First-principles data

ThMg2 [P63/mmc, no. 194] | DFT (r2SCAN) | width of the photon-energy range with indefinite permittivity: 0.00 eV | chroma: 1 | lightness L*: 89 | a* value: -1 | b* component in CIE L*a*b* color space: -1 | minimum plasma energy over polarizations: 2.62 eV
Cr3Si-type Nb3Sb | DFT (r2SCAN) | ħω_p (minimum over directions): 2.35 eV | max. eigenvalue of the ω_p tensor: 2.35 eV | root mean square Fermi velocity: 3.47 10⁵ m/s | electron mean free path–resistivity product λρ_0: 32.5 10⁻¹⁶ Ω m² | resistivity times electron mean free path along the axis where the product is smallest: 32.5 10⁻¹⁶ Ω m² | ρ_0λ along the worst transport axis: 32.5 10⁻¹⁶ Ω m²